MACE-MPA-0 (machine-learned potential) run on CdMg3Zn2O6 [P1] finished: formation energy = -2.09 eV per atom